First-principles data

| Formula | Case | Functional | Remark | Result |
|---|---|---|---|---|
| gaseous WOF4(OMe2) | name: (dimethyl ether)tetrafluorooxotungsten | ωB97M-V//ωB97X-D3(BJ) | - | cation total energy change from the neutral's equilibrium geometry to its own (a weakly bound complex of fragments) -0.94 eV; energy change on structural relaxation of the anion after vertical electron attachment -0.57 eV |
| the reaction CHNH* → HCN* + H* on Mo(111) | - | rev-vdW-DF2 | not checked against measurements | ΔE$_{r}$ (each adsorbed species calculated separately) -0.71 eV |